Compound & Case & Method & Nuclear quadrupole coupling constant C$_Q$ of ⁷³Ge [MHz] & net spin within the atom's Voronoi cell [electrons] \\
\hline
tetragonal germanium(IV) oxide & Ga$_{\mathrm{Ge}}$-Al$_{\mathrm{Ge}}$ complex, charge -1, spin 1/2, about Cs symmetry, nucleus: Ge with 6 O at 1.83 to 1.95 Å, 1.95 Å from the atom with the most spin & PBEsol on HSE06 geometries & 17.5 & -0.005 \\